At the vdW-DF-C09 level, the (101) face of lanthanum tantalum oxide (LaTaO4) [I4_1/a, No. 88] (9.7 Å film) (remark: doubtful: it includes the strain energy of another functional's geometry) shows a surface energy σ of 1.27 J/m2.
At the PBEsol+SOC level, the (001) face of Co-Pd compound CoPd2 [Immm, No. 71] (12.1 Å film) shows a surface energy σ of 2.09 J/m2.
According to GGA-PBEsol, a (110)-oriented ordered Hf0.5Zr1.5Au surface [P4mm, No. 99] (9.2 Å film) has a surface energy σ of 1.92 J/m2.
At the MS0 level, the (100) surface of YZrAs [P4/nmm] (6.1 Å film) (remark: doubtful: it includes the strain energy of another functional's geometry) shows a surface energy σ of 1.43 J/m2.